DFT results

| compound | case | theory | remark | result |
|---|---|---|---|---|
| ZrSSe stacked AbC AcB on a ZrS2 layer, its Se side down and S side up (Se-Zr-S) | stacking order: bottom → top, anions: uppercase, in-plane lattices: strained to match | optB86b-vdW | not checked against measurements | valence band maximum relative to the vacuum above -5.888 eV; conduction band minimum relative to the vacuum above -5.344 eV |
| a bilayer of HfSSe (S-Hf-Se from the bottom) on SnS2 in AbC BcA stacking | sites lettered from the bottom, anions in capitals, strained to a common lattice | r2SCAN+rVV10 | not checked against measurements | valence band maximum relative to the vacuum above (at Γ) -6.110 eV; share of the valence band maximum on layer 1 from the bottom 0.00 %; share of the valence band maximum on layer 2 from the bottom 100 %; conduction band minimum relative to the vacuum above (at M) -5.263 eV; share of the conduction band minimum on layer 1 from the bottom 76 %; share of the conduction band minimum on layer 2 from the bottom 24 % |
| Al2O3 (monolayer, structure type α-In2Se3) | relaxed from a polar start, tetrahedral metal below and octahedral metal above | PBEsol with spin-orbit coupling | not checked against measurements; another form is lower than the polar one | valence band maximum relative to the vacuum above (at K) -8.700 eV; conduction band minimum relative to the vacuum above (at Γ) -6.254 eV |
| AlInSeTe2 in a single α-In2Se3-type layer with bottom-up stacking Te, Al, Se, In, Te | relaxed from a polar start, tetrahedral metal below and octahedral metal above | DFT-r2SCAN | not checked against measurements | valence band maximum relative to the vacuum above -5.661 eV; conduction band minimum relative to the vacuum above -4.560 eV |
| bilayer of GaSe-type Ga2SeTe (Te-Ga-Ga-Se from the bottom) on SnSe2 in AbC BaaB stacking | stacking order: bottom → top, anions: uppercase, in-plane lattices: strained to match | optB86b-vdW | not checked against measurements; rough, as the gap is nearly or fully closed | valence band maximum relative to the vacuum above -5.381 eV; conduction band minimum relative to the vacuum above -5.454 eV |
| a bilayer of MoSSe (S-Mo-Se from the bottom) on MoSSe (Se-Mo-S from the bottom) in AbA BcB stacking | under a vertical pressure of 8 GPa, sites lettered from the bottom, anions in capitals | rev-vdW-DF2 with spin-orbit coupling | not checked against measurements | valence band maximum relative to the vacuum above (at Γ) -4.424 eV; share of the valence band maximum on layer 1 from the bottom 46 %; share of the valence band maximum on layer 2 from the bottom 54 %; conduction band minimum relative to the vacuum above (at K) -4.096 eV; share of the conduction band minimum on layer 1 from the bottom 100 %; share of the conduction band minimum on layer 2 from the bottom 0.00 % |
| heterobilayer of SnSSe over GaSe, AbbA BcA stacked, with the SnSSe layer's S, Sn and Se planes in that order going up | stacking order: bottom → top, anions: uppercase, in-plane lattices: strained to match | r2SCAN+rVV10 | not checked against measurements | valence band maximum relative to the vacuum above (at 0.21 of the way from Γ to K) -5.781 eV; share of the valence band maximum on layer 1 from the bottom 91 %; share of the valence band maximum on layer 2 from the bottom 9 %; conduction band minimum relative to the vacuum above (at M) -5.083 eV; share of the conduction band minimum on layer 1 from the bottom 3 %; share of the conduction band minimum on layer 2 from the bottom 97 % |
| a bilayer of SnSSe (Se-Sn-S from the bottom) on PtSe2 in AbC BaC stacking | sites lettered from the bottom, anions in capitals, strained to a common lattice | DFT (LDA) | not checked against measurements | valence band maximum relative to the vacuum above -5.991 eV; conduction band minimum relative to the vacuum above -5.551 eV |